{"formula": "Y3Si", "sg": "Pnma", "xc": "r2SCAN meta-GGA", "Y-4d N(EF) per eV per Y atom": 0.45, "Si-3p N(EF) per eV per Si atom": 0.078}